Computed values

Formula, Theory, Result
"film of orthorhombic Ag2SO4(111) on orthorhombic BaTiO3(100), lattice match 2", r²SCAN+rVV10, W_sep 1.10 J m⁻²; shortest interfacial contact distance 2.11 Å; dipole-induced potential shift at the interface -0.00753 eV
"film of cubic GeTe(111) on hexagonal MoTe2(0001), lattice match 2", r²SCAN+rVV10, W_sep 0.323 J m⁻²; shortest interfacial contact distance 3.19 Å; dipole-induced potential shift at the interface 0.124 eV
Pnma Sb2S3(100) on P4/nmm BiOCl(001), r²SCAN+rVV10 with HSE06 band edges, valence band offset ΔEv (positive if lower in BiOCl) 2.42 eV; conduction band offset ΔEc (positive if lower in BiOCl) 0.844 eV
"film of cubic Au(111) on tetragonal MoO2(100), lattice match 4", r²SCAN+rVV10, W_sep 0.553 J m⁻²; shortest interfacial contact distance 2.39 Å; work function of Au minus that of MoO2 -1.04 eV